r²SCAN gives K2Cu2ThS4 (C2/m) a formation energy from the elements of -1.43 eV per atom.
r²SCAN predicts that a (112)-oriented surface of LaZn11 (I4_1/amd) has a vacuum work function of 4.42 eV.
r²SCAN+U predicts that Cu8Al15SbO32 (C2/m) has a calculated VBM–CBM gap of 0.00 eV.
r²SCAN+rVV10 gives PtGeS (Pca2_1) a formation energy from the elements of -0.69 eV per atom.